FeCoSn4 (space group I422) | BEEF-vdW (remark: doubtful) | FeSn₂–CoSn₂ mixing energy (I4/mcm endmembers as reference) 22.45 meV per atom
As1 Cu1 O1 Pd1 (space group P4/nmm) | DFT (r2SCAN) | a-axis length 3.911 Å | cell parameter along the c axis 8.615 Å | theoretical density 6.576 g/cm3 | mean nearest-neighbour (NN) spacing 2.224 Å
Al1 Co1 Si1 (space group P2₁/m), at 9 GPa | DFT (r2SCAN) | V/N 13 Å^3/atom
Mo3 Nb1 (space group Immm) | r2SCAN+SOC | V/N 16 Å^3/atom
SrNi2In3 (space group P6/mmm) | DFT-LDA | near-Fermi-level density of states (DOS, window half-width ≈ 0.2 eV) 0.687 states/eV per atom
Sn4CdS3Se2 (space group I4mm), on the lattice of Pb4CdS3Se2 | DFT (r2SCAN) (remark: doubtful: the gap is so narrow that the bands may be crossed or inverted) | computed min. direct gap 0.567 eV
P2 Sc1 Ti1 V2 (space group I4mm) | DFT-LDA (remark: doubtful: it includes the strain energy of another functional's geometry) | formation energy -1.2 eV per atom
O (space group P4₂/mnm), at 1.5 GPa | r2SCAN+D3(BJ) | net magnetic moment μ 1.0 μB/atom
In3Al2N5 (space group Imm2) | DFT (r2SCAN) | computed min. direct gap 1.088 eV; vs measured: Al0.40In0.60N (alloy, P63mc): optical gap 2.3 eV (film, 298 K, apparent gap, high residual carrier concentration, optical transmittance)
Al1 As2 B4 P3 (space group R3m) | GFN1-xTB (tight binding) | harmonic mean of the directional hole effective masses 0.341 m₀ | GH 80.88 GPa | E_Hill 200.1 GPa | single-crystal elastic constant C11 255.0 GPa | single-crystal elastic constant C12 58.24 GPa
In1 Na1 Se2 (space group I4̄2d), on the lattice of NaGaSe2 | DFT (r2SCAN) | static relative permittivity 8
MoRu2Ni2 (space group I4mm), +4.5% shear strain between [001] and [110] | DFT (r2SCAN) | near-Fermi-level density of states (DOS, window half-width ≈ 0.2 eV) 1.150 states/eV per atom | energy relative to the unstrained structure 14.02 meV per atom | shear component of the stress tensor 7.813 GPa
Ir1 Pt1 (space group Pmmn) | r2SCAN+SOC | near-Fermi-level density of states (DOS, window half-width ≈ 0.2 eV) 1.087 states/eV per atom | average electron speed at the Fermi level 3.752 10⁵ m/s
Al3 Nb2 Pt1 (space group Cmmm), -1% biaxial strain in the (001) plane | hybrid DFT (HSE06) | wavenumber of the lowest-lying optical phonon at the Brillouin zone centre (negative if imaginary) 70.12 cm⁻¹
Al1 Nb1 O4 (space group Cmmm) | hybrid DFT (HSE06) | a-axis length 6.358 Å | cell parameter along the b axis 6.494 Å | cell parameter along the c axis 2.978 Å | theoretical density 4.968 g/cm3 | mean nearest-neighbour (NN) spacing 1.939 Å
F8 K1 P2 Rb1 (space group C2) | DFT (r2SCAN) | electron effective mass 1.61 m₀
As6 In8 P1 Sb1 (space group R3m) | DFT (PBEsol) (remark: without LO-TO splitting) | highest optical phonon frequency at Γ 305 cm⁻¹
Mg3 Pd2 (space group P3̄m1) | DFT (r2SCAN) | theoretical density 5.086 g/cm3 | mean nearest-neighbour (NN) spacing 2.685 Å | a-axis length 4.469 Å | cell parameter along the c axis 5.395 Å | average distance from the Mg site to its first coordination shell 2.902 Å
Rb2HgSe2 (space group I4/mmm) | evGW@r2SCAN | computed min. direct gap 4.096 eV
Rb4AuCl3 (space group Cmmm) | DFT-LDA | computed min. direct gap 3.382 eV
Ga2 Li1 Na1 S4 (space group I4̄) | DFT (r2SCAN) | electron effective mass 0.35 m₀
Ag5 Hf1 (space group P4/mmm), +2% biaxial strain in the (001) plane | MACE-MPA-0 (machine-learned potential) | wavenumber of the lowest-lying optical phonon at the Brillouin zone centre (negative if imaginary) 57.81 cm⁻¹
P2 Ru2 Y1 (space group I4/mmm), +3.38% shear strain between [100] and [001] | DFT (r2SCAN) | wavenumber of the lowest-lying optical phonon at the Brillouin zone centre (negative if imaginary) 100.8 cm⁻¹
Cd2 Hg2 Se5 Zn1 (space group Cm) | revPBE0 | computed band-gap energy 1.5 eV